the gas-phase ligand exchange TaHCl4 + AlH3 → TaH2Cl3 + AlH2Cl / ωB97X-D3(BJ) / Ta-Cl distance (reacting bond in the first reactant) 2.27 Å / Ta-Cl Mayer bond order (reacting bond in the first reactant) 1.20 / Hirshfeld charge on the Ta in the first reactant 0.58 e / Al-H distance (reacting bond in the second reactant) 1.59 Å / Al-H Mayer bond order (reacting bond in the second reactant) 0.95 / Hirshfeld charge on the Al in the second reactant 0.49 e
product complex (PC) for the ligand exchange TaCl$_5$(g) + GeH$_4$(g) → TaHCl$_4$(g) + GeH$_3$Cl(g), multiplicity = 1 / ωB97X-D3(BJ) / Ta-Cl distance (bond that the reaction breaks) 2.75 Å / Ta-Cl Mayer bond order (bond that the reaction breaks) 0.34 / Ge-H distance (bond that the reaction breaks) 2.59 Å / Ge-H Mayer bond order (bond that the reaction breaks) 0.04 / Ta-H distance (bond that the reaction forms) 1.75 Å / Ta-H Mayer bond order (bond that the reaction forms) 0.90
the reactant complex of the gas-phase insertion TaCl5 + SiHCl → Ta(SiHCl2)Cl4, singlet / ωB97X-D3(BJ) / Ta-Cl distance (bond that the reaction breaks) 2.52 Å / Ta-Cl Mayer bond order (bond that the reaction breaks) 0.57 / Ta-Si distance (bond that the reaction forms) 3.18 Å / Ta-Si Mayer bond order (bond that the reaction forms) 0.21 / Si-Cl distance (bond that the reaction forms) 2.30 Å / Si-Cl Mayer bond order (bond that the reaction forms) 0.69